First-principles data

compound  symmetry  case  theory  result
Mo2TiS3Se3  P3m1  -  rVV10  density of states within about 0.2 eV of the Fermi energy 0.461 states/eV per atom; Hill shear modulus 28.81 GPa; E_Hill 71.44 GPa; elastic stiffness constant C11 132.2 GPa; elastic stiffness constant C12 17.88 GPa; elastic stiffness constant C13 25.05 GPa
monoclinic iridium tin telluride IrSnTe₄  C2/m, monoclinic  +4.5% uniaxial strain along [001]  PBEsol  density of states within about 0.2 eV of the Fermi energy 0.438 states/eV per atom; E_strained − E_unstrained 13.57 meV atom⁻¹; applied uniaxial stress (σ > 0 for tension) 3.450 GPa